Simulation summary

DFT-r2SCAN run on Pb7Ge4Si (space group P3m1), constrained to the Sn7Ge4Si lattice finished: ⟨dNN⟩ = 2.657 Å, average of the 4 shortest interatomic distances from the Pb site = 2.745 Å
DFT-r2SCAN run on AlB2 (space group P6/mmm), under uniaxial strain of +1% in the [0001] direction, other dimensions fixed finished: ⟨dNN⟩ = 1.948 Å, minimum distance from B to its nearest neighbors = 1.729 Å, largest B–ligand distance in the first coordination shell = 1.729 Å
DFT-r2SCAN run on ScRhAu2 (space group P4/mmm), under uniaxial strain of +3% in the [110] direction, other dimensions fixed finished: ⟨dNN⟩ = 2.798 Å, minimum distance from Au to its nearest neighbors = 2.798 Å, largest Au–ligand distance in the first coordination shell = 2.915 Å
DFT-r2SCAN run on Ba2H3Br (space group P-3m1), +4.5% shear deformation between [11-20] and [1-100] finished: ⟨dNN⟩ = 2.747 Å, minimum distance from Ba to its nearest neighbors = 2.577 Å, largest Ba–ligand distance in the first coordination shell = 3.052 Å